With r2SCAN meta-GGA, we obtain for an O atom (bonded to 3 In and 1 Ga; 3.10 Å from the defect) at an O vacancy (charge +2; the missing O was bonded to 2 Ga and 1 Zn; nearest metals Zn at 2.3 Å, Ga at 2.5 Å, Ga at 2.7 Å, In at 3.3 Å and Ga at 3.8 Å) in amorphous InGaZnO4 of low density (5.24 g/cm³) (remark: such values missed their lab check; a learned potential made the glass; includes a lasting rearrangement of the glass) a ¹⁷O quadrupole coupling constant (C_Q) of 3.50 MHz and a η_Q of 0.29.